DFT results

| crystal | space group | system | method | result |
|---|---|---|---|---|
| orthorhombic PtTiSi₂ | Pmn2₁, No. 31 | - | revPBE | density of states N(E) averaged over approximately EF ± 0.4 eV 0.418 states/eV per atom |
| monoclinic Pb₅SeTe₄(100) slab | C2/m, No. 12 | 19.8 Å thick | DFT-PBE | VBM depth below vacuum 4.81 eV |